Calculated properties

Crystal; Case; Functional; Remark; Result
Co_Mo at the (114)[1-10] symmetric tilt grain boundary in C11b MoSi2; preferred segregation site, areal solute density 1/0.81 nm⁻²; r²SCAN; -; "distance from the Co solute to the nearest Si atom 2.29 Å; distance from the Co solute to the nearest Mo atom 2.99 Å; Bader charge on the Co solute atom -0.48 e; Hirshfeld-partitioned magnetic moment of solute Co 0.00 μ_B; site volume of the Co solute from Voronoi tessellation 12.8 Å³"
Co substituting for Ti at the coincidence interface of C54 TiSi2(001) with Ti-terminated TiN(111); most stable site, one solute atom per 1.38 nm², matched at 7:19 surface cells, rotated by 4.2°, TiN strained by -3.1% and -3.6%, with a the shortest axis and c the longest; r²SCAN; "an idealized interface, with no sites tried inside the TiN; the host has moments that may be an artifact; the interface was relaxed in a higher electronic state"; "distance from the Co solute to the nearest Si atom 2.29 Å; distance from the Co solute to the nearest Ti atom 2.94 Å; Bader charge on the Co solute atom -0.79 e; Hirshfeld-partitioned magnetic moment of solute Co 0.02 μ_B; site volume of the Co solute from Voronoi tessellation 12.9 Å³"